{"formula": "TlLaSe3", "sg": "P2_1/m", "xc": "r2SCAN+rVV10", "average volume per atom [Å³/atom]": 29.2}